First-principles data

Within r2SCAN meta-GGA, Mg<sub>2</sub>SrP<sub>2</sub> (P-3m1, No. 164) (uniaxially strained by +1.6% along [0001]) is found to have a volume of 23.4 Å³ per atom.

Within r2SCAN0+SOC, MgZnSn2P3Sb (P1) is found to have a volume of 25.5 Å³ per atom.

MgZnO2 (C2/m) (-2% uniaxial strain along [010]) was studied in DFT-LDA, where its volume equals 9.1 Å³ per atom.

Zn<sub>2</sub>SrP<sub>2</sub> (P-3m1, No. 164) (under 12 GPa) was studied in PET-MAD-S 1.6 (machine-learned potential), where its volume equals 17.9 Å³ per atom.